First-principles data

LDA gives Sn8Sb4BrCl3 in R-3m an E_f of -0.43 eV per atom. In the lab, undoped LiBaF3 (Pm-3m) shows a band gap of 9.8 eV. PBEsol gives a neutral lithium self-interstitial in cubic perovskite LiBaF3 (40-atom cell) a calculated largest gap near EF of 6.568 eV and a calculated highest occupied to lowest unoccupied eigenvalue gap of 0.000 eV. Measurements on bulk SiO2 (phase not stated) find a band gap of 9.0 eV (indirect). PBE0@PBE predicts that the (100) surface of α-cristobalite SiO2 in P41212 (7.6 Å film) has a calculated bandgap energy of 8.28 eV. PBE predicts that a neutral hafnium-on-bismuth antisite in HfPtBi in I4mm (27-atom cell, from the pure elements) has a formation energy E_f of -0.38 eV. PBEsol predicts that the (111) surface of Au in Fm-3m (18.8 Å film) has a D(E) averaged from about 0.2 eV below to about 0.2 eV above EF of 0.298 states/eV per atom. r²SCAN gives a neutral C vacancy (site 1 of 2) in Pb4C3Ge in P-4m2 (32-atom cell) a D(E) averaged from about 0.4 eV below to about 0.4 eV above EF of 0.226 states/eV per atom. PET-OMat-S+D3(BJ) (machine-learned potential) predicts that Rb2Au2I5Cl in Cm has a mean atomic volume of 37.8 Å³/atom. BLYP gives a neutral O vacancy (next to 1 Nb) in perovskite-type RbNbO3 in Amm2 (30-atom cell) a calculated largest gap near EF of 1.812 eV and a calculated highest occupied to lowest unoccupied eigenvalue gap of 0.000 eV. PBE gives BaSr3Ag8As8 in I4/mmm a D(E) averaged from about 0.4 eV below to about 0.4 eV above EF of 0.352 states/eV per atom and a ΔH_mix relative to BaAg2As2 (I4/mmm) and SrAg2As2 (I4/mmm) of 3.118 meV per atom. HSE06@PBE predicts that a two-dimensional crystal of HfZr2Se6 in R-3 (4 layers) has a calculated bandgap energy of 1.26 eV. PBEsol gives Zn substituting for Ga in Fe6Ga2C in P4/mmm (12.5% Zn) a D(E) averaged from about 0.4 eV below to about 0.4 eV above EF of 0.820 states/eV per atom, a spin polarisation near the Fermi level of -47.78 %, a total magnetic moment per cell of 41.51 μB and a largest atomic spin magnetic moment of 2.248 μB. r²SCAN predicts that the (11-20) surface of hcp Y in P63/mmc (5.4 Å film) has a D(E) averaged from about 0.2 eV below to about 0.2 eV above EF of 1.905 states/eV per atom.